Computed values

crystal  symmetry  system  functional  result
CoAgSn4  P4/mmm, tetragonal  -  hybrid DFT (HSE06)  bulk modulus 68 GPa
SiTe2  Fd-3m, cubic  -  DFT (PBEsol)  computed band gap 0.0 eV
MgCoGe  P4/nmm, tetragonal  +0.75% isotropic strain within the (001) plane  optPBE-vdW  volume 16 Å³ per atom
Li4CuNBr2  Immm, orthorhombic  -  r²SCAN+D3(BJ)  computed band gap 1.5 eV